NH2/NH-terminated amorphous Si3N4 (4.3 NH2/nm², 4.3 NH/nm²), reaction PhCOOH → C7H5O2* + H* (by O-H scission, opening one of the surface's Si-N bonds; PhCOOH = benzoic acid), A = 1.16 nm² per cell by rev-vdW-DF2//r²SCAN+rVV10 (remark: r2SCAN+rVV10 missed its lab check on barriers; its edge-sharing tetrahedra may be unusually reactive; one patch of a glass that a learned potential made; the saddle covers only part of the step; the slab has a lower form) -> transition-state energy relative to the adsorbed state 0.47 eV, energy of the transition state with respect to the separated reactants -0.62 eV
Br-terminated Si(100)-(2×1), one Br per dimer atom, etch step (*Si)2(*SiBr)SiBr + HBr(g) → (*Si)2SiBr2 + *SiHBr (HBr breaking the Si-Si dimer bond), surface area of 1.18 nm² per cell by rev-vdW-DF2//r²SCAN+rVV10 (remark: r2SCAN+rVV10 missed its lab check on barriers) -> intrinsic barrier from the adsorbed state 1.88 eV, ETS − E_separated reactants 1.71 eV, reverse activation barrier, Ea,rev 1.19 eV, highest overall barrier between any state and a later state on the energy profile 1.88 eV
Nb(110) at a terrace loading of 3.3 F/nm², etch step *NbO + *F → NbOF(g) (the Nb is an adatom, and takes F from the terrace), surface area of 1.23 nm² per cell by RPBE//r²SCAN+rVV10 (remark: not checked against measurements; its electronic state is in doubt) -> activation energy 0.50 eV
clean Si(001)-(2×1) surface with one Ge substituted just below the reaction site, reaction SiH3CH3(g) → SiH2CH3* + H* (dissociative adsorption) at the two atoms of one dimer (bare Si and bare Si), A = 2.36 nm² per surface cell by rev-vdW-DF2//r²SCAN+rVV10 (remark: r2SCAN+rVV10 missed its lab check on barriers) -> forward reaction barrier from the adsorbed state 0.40 eV, ETS − E(separated reactants) -0.16 eV, barrier for the reverse reaction 1.95 eV, energetic span δE, max(Ej − Ei) with state j after state i 0.40 eV
dried amorphous SiO2, with strained, exposed Si and 1.4 free OH per nm², reaction SiMe3(NMe2) → SiMe3* + NMe2* (opening one of the surface's Si-O bonds; SiMe3(NMe2) = (dimethylamino)trimethylsilane), 1.45 nm² cell by ωB97M-V//r²SCAN+rVV10 (remark: r2SCAN+rVV10 missed its lab check on barriers; a lower path may exist; an unconfirmed saddle; one patch of a glass that a learned potential made; the slab has a lower form) -> transition-state energy relative to the adsorbed state 0.89 eV, energy of the transition state with respect to the separated reactants -1.04 eV
bare W(110), reaction CHO2* → H* + CO2 at a full inhibitor layer of HCOOH (bound by HCOOH → CHO2* + ½ H2; 7.4 per nm²), 1.48 nm² cell by r²SCAN+rVV10 (remark: this method missed its lab check on layers' densities and losses; a higher saddle may lie on the way) -> activation barrier 1.58 eV
Si2N2O with an amorphous structure, reaction Si-N + H2O → Si-OH + H-N of one molecule with one Si-N bond, arithmetic mean across 3 typical bonds by r²SCAN on r²SCAN+rVV10 geometries (remark: barely checked against measurements; a learned potential made the glass; probably about 0.2 eV too low, to judge by coupled cluster on molecules; at some sites the attacked bond doesn't fully break; at some sites it includes the molecule's move from another atom, where it may react more easily) -> reaction barrier measured from the molecule's most stable state beside the bond 2.36 eV
Si(001)-(2×1):H with one P atom at the nearest non-bonded equivalent top-layer site to the reaction site, reaction H* + H* → H2(g) (recombinative desorption) at the two atoms of one dimer (Si-H and Si-H), no H bonded to P, surface unit cell of 2.36 nm² by rev-vdW-DF2//r²SCAN+rVV10 (remark: r2SCAN+rVV10 missed its lab check on barriers) -> activation energy 2.51 eV, Eb,rev referenced to the adsorbed products 0.62 eV
clean Ge(001)-(2×1), reaction Bi (adatom) + Ge (top layer) → Bi (top layer) + Ge (adatom) (an adatom's exchange into the top layer), A = 2.56 nm² per surface cell by rev-vdW-DF2//r²SCAN+rVV10 (remark: not checked against measurements) -> activation energy 0.64 eV, barrier for the reverse reaction 0.63 eV
MgAl2O4 with an amorphous structure, reaction Mg-O + H2O → Mg-OH + H-O of one molecule with one Mg-O bond, at one 2.14 Å bond picked for a low product, with the attacked Mg bonded to 5 O, and the leaving O to 2 Al and 2 Mg at angles of 106°, 116° and 130° to the bond by r²SCAN on r²SCAN+rVV10 geometries (remark: barely checked against measurements; a learned potential made the glass; other bonds change too; probably about 0.2 eV too low, to judge by coupled cluster on molecules; the search is unsure in glasses with a metal) -> reaction barrier measured from the molecule's most stable state beside the bond 0.46 eV
clean Ge(111)-(2×2) adatom reconstruction, reaction SiHCl3(g) → SiHCl2* + Cl* (dissociative adsorption; SiHCl2 goes to the Ge adatom and Cl to the Ge rest atom) at an adatom and the nearest rest atom (bare Ge and bare Ge), A = 1.66 nm² per surface cell by r²SCAN+rVV10 (remark: this method missed its lab check on barriers) -> forward reaction barrier from the adsorbed state 1.27 eV, ETS − E(separated reactants) 0.81 eV, barrier for the reverse reaction 1.62 eV, energetic span δE, max(Ej − Ei) with state j after state i 1.27 eV
Ru(0001) at a terrace loading of 6.0 Cl/nm², etch step *RuCl3 + *Cl → RuCl4(g) (the Ru is an adatom, and takes Cl from the terrace), surface area of 1.01 nm² per cell by rev-vdW-DF2//r²SCAN+rVV10 (remark: not checked against measurements) -> activation energy 0.00 eV, reverse barrier height referenced to the adsorbed products 0.41 eV
a-SiN:H with 20 at.% H (Si44N62H26 model), reaction Si-H + HF → Si-F + H2 of one molecule with one Si-H bond, single 1.47 Å bond chosen as typical, d(Si–H) = 1.47 Å and d(Si–N) = 1.72, 1.75, 1.85 Å at the attacked Si, leaving H coordinated to 1 Si by r²SCAN+rVV10 (remark: barely checked against measurements; the glass is a bond-switching model; other bonds change too; probably about 0.2 eV too low, to judge by coupled cluster on molecules) -> reaction barrier measured from the molecule's most stable state beside the bond 1.37 eV
bare amorphous HfO2 surface, etch step (*Br)2(*O)2HfBr2 → the surface without it + HfBr4(g) (HfBr4 leaving; once the site has reacted with 4 HBr), surface area of 1.19 nm² per cell by rev-vdW-DF2//r²SCAN+rVV10 (remark: not checked against measurements; a lower path may exist; it's only for a move to another site; one patch of a glass that a learned potential made; the saddle may be that of another motion) -> forward activation barrier from an intermediate state 0.56 eV, reverse barrier from an intermediate 0.84 eV
hydroxylated hexagonal La2O3(0001) (10.0 OH/nm²), reaction HfCl4 → HfCl3* + Cl*, A = 1.20 nm² per cell by r²SCAN+rVV10 (remark: this method missed its lab check on barriers; includes a rearrangement of the surface; other bonds change too; the slab has a lower form; the surface has many forms, and lower ones may exist) -> transition-state energy relative to the adsorbed state 0.74 eV
Rh(111) clean surface, reaction NMe2* → MeN=CH2* + H* (ligand's decomposition on a metal; following HNMe2 → NMe2* + H), A = 0.99 nm² per surface cell by RPBE//r²SCAN+rVV10 (remark: its electronic state is in doubt; r2SCAN+rVV10's magnetism here may be an artefact) -> activation energy 0.53 eV, barrier for the reverse reaction 0.69 eV